Ti$_5$Ta (P$\bar{6}$2m) by HSE06 => computed band gap 0.00 eV
MgLiCuSnS$_4$ (I$\bar{4}$) by RS-DDH+SOC => computed band gap 2.51 eV
Ni$_4$InSb (C2/m), using the Ni$_4$AgSb cell parameters by HSE06 => computed band gap 0.00 eV
LuBrI$_2$ (P2$_1$/m) by HSE06 => computed band gap 3.52 eV
Ga$_2$BP$_3$ (I$\bar{4}$m2) by LDA => computed band gap 0.59 eV
FrZnI$_3$ (P6$_3$/mmc) by GGA-PBEsol => computed band gap 1.74 eV
Hf3Ge3N8 (R-3m), +1.5% biaxial strain in the (11-20) plane by PBE0 => computed band gap 3.15 eV
Ba$_4$O$_3$ (P$\bar{4}$3m), +3.6% equibiaxial strain in (111) by HSE06 => computed band gap 0.41 eV